Calculated properties

orthorhombic silicon dioxide (C222) | DFT-r2SCAN (remark: signs depend on the cell's orientation) | EO coefficient r41: 0.05 pm/V | EO coefficient r63: -0.02 pm/V | EO coefficient r52: 0.00 pm/V
SrAg2SnSeS3 (P1) | r2SCAN and r2SCAN+rVV10 (remark: signs depend on the cell's orientation) | EO coefficient r21: -1.39 pm/V | EO coefficient r31: -1.23 pm/V | EO coefficient r13: 0.51 pm/V | EO coefficient r42: -0.51 pm/V | EO coefficient r41: 0.34 pm/V | EO coefficient r23: -0.20 pm/V